Calculated properties

crystal, system, functional, remark, O 1s core-electron binding energy (CEBE) from the adsorbate-free substrate's vacuum level on a scale anchored to one measured line [eV], ΔBE(O 1s) vs. the substrate peak [eV], final-state contribution to the O 1s core-level shift relative to the substrate peak [eV]
clean (0001)-oriented α-Al2O3 surface, "O atom (bonded to C, and to Al of the surface; one of 3 alike) of intact adsorbed W(CO)6, at a coverage of 0.73/nm²", r2SCAN ΔSCF on r2SCAN+rVV10 geometries, "its lab check passed, but had no case like this; less sure, as electrons probably drifted into a level that the hole pulls down", 540.71, 5.38, -0.26